Calculated properties

[DFT-r2SCAN] AgScSe2 in #122, lattice parameters set to AgInSe2 values (remark: without LO-TO splitting): highest optical phonon frequency at Γ = 272 cm^-1